{"compound": "LaLu2Cu", "space_group": "P4mm", "method": "DFT-LDA", "density of states within about 0.2 eV of the Fermi level [states/eV per atom]": 1.326, "mean Fermi velocity [10⁵ m/s]": 2.815, "shear modulus (Hill average) [GPa]": 25.19, "Young's modulus (Hill average) [GPa]": 65.61, "elastic constant C11 [GPa]": 89.17, "elastic constant C12 [GPa]": 34.88}